Calculated properties

HfZr₂VN₄ (space group Pmmm), in the unit cell of HfZr₂TiN₄
functional: HSE06
computed bandgap: 0.0 eV

Mn₂Bi (space group P4/nmm)
functional: r2SCAN
remark: not the ground state; doubtful: two programs disagree under PBEsol
net spin moment: 2.6 μB per atom

WPt (space group P4/nmm)
functional: PET-OMAD-S (machine-learned potential)
elastic stiffness constant C44: 57.13 GPa
Poisson's ratio (Hill): 0.372
isotropic aggregate VP: 4.329 km s⁻¹
transverse sound velocity vt of the polycrystalline aggregate: 1.953 km s⁻¹
Debye temperature from elastic wave velocities: 264.0 K

Pt₅SiP (space group P4/mmm)
functional: rMS-RPBEl
remark: doubtful: it includes the strain energy of another functional's geometry
E_form: -0.4 eV/atom

AuFeO₂ (space group R3̄m)
functional: BEEF-vdW
net spin moment: 1.2 μB per atom

WTiSe₃Te (space group P3m1), (0001) in-plane biaxial strain of -4.5%, no out-of-plane cell relaxation
functional: rVV10
avg. NN distance rNN: 2.615 Å
minimum distance from Te to its nearest neighbors: 2.794 Å
distance from tellurium to the furthest atom in its first coordination sphere: 2.806 Å

Pt₃Ni₂Au (space group P4/mmm)
functional: HSE06
computed bandgap: 0.0 eV

Mg₂Cd₃S₅ (space group I4̄m2), in the unit cell of Mg₂Cd₃Se₅
functional: HSE12
computed bandgap: 2.8 eV

CuCdGaS₃ (space group Cm), under biaxial strain of +1.5% in the (001) plane
functional: HSE06
volume: 21 Å^3/atom

Li₄Ta₃NbO₁₂ (space group Im3̄m)
functional: r2SCAN
remark: without LO-TO splitting
highest Γ-point phonon frequency: 969 cm-1

Al2Te5 (space group Cmc21), +2% biaxial strain in the (001) plane, other dimensions held
functional: r2SCAN+D3(BJ)
elastic strain energy: 4.753 meV atom⁻¹
average in-plane stress (tensile positive): 1.095 GPa

Ti₆Nb₄CoPd (space group I4/mmm), under biaxial strain of +0.5% in the (110) plane
functional: r2SCAN
remark: without LO-TO splitting
highest Γ-point phonon frequency: 267 cm-1

Cd8Al (space group I4/mmm)
functional: HSE03
electronic density of states near the Fermi level (within about 0.2 eV): 0.309 states/eV per atom

Ge₃Si₅ (space group P4̄m2)
functional: HSE06
computed minimum direct band gap: 1.176 eV

BiSF (space group P3m1)
functional: vdW-DF-cx
E_form: -1.4 eV/atom

famatinite (Cu₃SbS₄), uniaxially strained by +1% along [100]
functional: HSE06
remark: doubtful
computed bandgap: 0.8 eV
measured: unstrained Cu3SbS4 (famatinite, I-42m): band gap = 0.74 eV (298 K)

Li₃ScAs₂ (space group P3̄m1), in the unit cell of Li₃GdAs₂
functional: r2SCAN
remark: without LO-TO splitting
highest Γ-point phonon frequency: 426 cm-1

Mo6B3C (space group Amm2), -0.5% biaxial strain in the (001) plane
functional: PBEsol
remark: without LO-TO splitting
highest Γ-point phonon frequency: 586 cm-1

MgAl3 (space group Pm-3m)
functional: mBEEF
electronic density of states near the Fermi level (within about 0.2 eV): 0.331 states/eV per atom

AlBN₂ (space group Pmc2₁), at p = 6 GPa
functional: PBEsol
volume: 8 Å^3/atom

CsYIn₂Br₆ (space group R3)
functional: HSE06
min. optical phonon freq. at Γ (imag. as negative): 28.20 cm-1

KNaMg₂Bi₂ (space group P4mm)
functional: PBEsol
remark: doubtful: the gap is so narrow that the bands may be inverted
hole effective mass (harmonic mean over directions): 0.073 m₀

AgAlC₄P₂N₂ (space group Cmm2)
functional: HSE06
computed minimum direct band gap: 4.266 eV

PdAu₇ (space group Fm3̄m)
functional: HISS
computed bandgap: 0.0 eV